rhombohedral InScGe$_2$Sb$_2$Te$_8$ (R3m, no. 160) by rev-vdW-DF2 -> density 6.178 g/cm³, mean distance to the nearest neighbour 2.938 Å, lattice constant a 4.244 Å, lattice constant c 81.11 Å, mean distance from Sc to its 6 nearest neighbours 2.951 Å, mean distance from In to its 6 nearest neighbours 3.014 Å